We ran r2SCAN meta-GGA on SrPd2Ag4 in I4/mmm and found that its reflectivity at 450 nm is 49 %, its reflectivity at 550 nm is 57 %, its reflectivity at 633 nm is 62 % and its reflectivity at 650 nm is 64 %. We ran r2SCAN meta-GGA on HfPtCu4 in F-43m and found that its reflectivity at 450 nm is 56 %, its reflectivity at 550 nm is 53 %, its reflectivity at 633 nm is 40 % and its reflectivity at 650 nm is 38 %. When LaNiZnGa2 in Imm2 is calculated with r2SCAN meta-GGA, the reflectivity at 450 nm is 52 %, the reflectivity at 550 nm is 50 %, the reflectivity at 633 nm is 54 % and the reflectivity at 650 nm is 56 %. When WRhPdPt in P4mm is calculated with r2SCAN meta-GGA, the reflectivity at 450 nm is 65 %, the reflectivity at 550 nm is 65 %, the reflectivity at 633 nm is 63 % and the reflectivity at 650 nm is 65 %. When YMg2Au in F-43m is calculated with r2SCAN meta-GGA, the reflectivity at 450 nm is 46 %, the reflectivity at 550 nm is 35 %, the reflectivity at 633 nm is 47 % and the reflectivity at 650 nm is 51 %. When Ba2Se in P-3m1 is calculated with r2SCAN+rVV10, the reflectivity at 450 nm is 15 %, the reflectivity at 550 nm is 11 %, the reflectivity at 633 nm is 11 % and the reflectivity at 650 nm is 10 %. We ran r2SCAN meta-GGA on Zr4TiCo in P4/mcc and found that its reflectivity at 450 nm is 57 %, its reflectivity at 550 nm is 57 %, its reflectivity at 633 nm is 59 % and its reflectivity at 650 nm is 59 %. When Sr6IrZn in C2/m is calculated with r2SCAN+rVV10, the reflectivity at 450 nm is 52 %, the reflectivity at 550 nm is 56 %, the reflectivity at 633 nm is 60 % and the reflectivity at 650 nm is 61 %. When Pd6AuSb2 in C2/m is calculated with r2SCAN meta-GGA, the reflectivity at 450 nm is 47 %, the reflectivity at 550 nm is 53 %, the reflectivity at 633 nm is 56 % and the reflectivity at 650 nm is 57 %. When NiCuGa4 in I4/mcm is calculated with r2SCAN meta-GGA, the reflectivity at 450 nm is 61 %, the reflectivity at 550 nm is 56 %, the reflectivity at 633 nm is 61 % and the reflectivity at 650 nm is 63 %. We ran r2SCAN meta-GGA on LaZrNbN3 in P21/m and found that its reflectivity at 450 nm is 36 %, its reflectivity at 550 nm is 33 %, its reflectivity at 633 nm is 34 % and its reflectivity at 650 nm is 35 %. We ran r2SCAN meta-GGA on Sr2Rh4InGa3 in P-4m2 and found that its reflectivity at 450 nm is 53 %, its reflectivity at 550 nm is 59 %, its reflectivity at 633 nm is 60 % and its reflectivity at 650 nm is 61 %. We ran r2SCAN meta-GGA on ordered Ta0.5Nb2.5W in I4/mmm and found that its reflectivity at 450 nm is 55 %, its reflectivity at 550 nm is 55 %, its reflectivity at 633 nm is 56 % and its reflectivity at 650 nm is 57 %. When Sc3Pt2AuIn3 in P-62m is calculated with r2SCAN meta-GGA, the reflectivity at 450 nm is 46 %, the reflectivity at 550 nm is 58 %, the reflectivity at 633 nm is 60 % and the reflectivity at 650 nm is 59 %. When Y2ScZn6 in P6/mmm is calculated with r2SCAN meta-GGA, the reflectivity at 450 nm is 34 %, the reflectivity at 550 nm is 52 %, the reflectivity at 633 nm is 60 % and the reflectivity at 650 nm is 61 %. When Sr2RhSn2 in C2/m is calculated with r2SCAN meta-GGA, the reflectivity at 450 nm is 44 %, the reflectivity at 550 nm is 46 %, the reflectivity at 633 nm is 46 % and the reflectivity at 650 nm is 47 %.